DFT results

| Compound | Space group | System | Method | Theoretical band gap [eV] |
|---|---|---|---|---|
| AsNbO4 | P-1 | sheet, 2 layers | HSE06+D3 | 4.1 |
| TaNb<sub>6</sub>Mo<sub>2</sub> | C2/m | (100) surface plane, 19.5 Å film | hybrid DFT (HSE06) | 0.0 |
| BaMgAu2Ga | I-4m2 | - | BEEF-vdW | 0.0 |
| Mg2Zn2S3Te | Cm | (010) surface, 10.0 Å film | DFT-PBEsol | 2.4 |
| CaCuZnAl | R3m | (11-20) surface, 4.2 Å film | DFT-PBEsol | 0.0 |
| Ti<sub>4</sub>AlSiN<sub>2</sub> | P-6m2 | (11-20) surface plane, 5.9 Å film | DFT (r2SCAN) | 0.0 |
| Pt<sub>4</sub>Zn<sub>2</sub>SiGe | Pm | - | DFT (r2SCAN) | 0.0 |
| IrRhAl<sub>4</sub> | C2/m | (010) surface plane, 5.4 Å film | hybrid DFT (HSE06) | 0.0 |
| InGaAl8As8Sb2 | C2 | - | DFT (LDA) | 0.7 |
| RhPtNi<sub>2</sub> | P4mm | (110) surface plane, 5.7 Å film | DFT (r2SCAN) | 0.0 |
| TbIr2Si2 | P4/nmm | - | DFT-PBEsol | 0.0 |
| MgSc<sub>2</sub>Pd<sub>4</sub>Sn | R-3m | (11-20) surface plane, 9.1 Å film | HISS | 0.0 |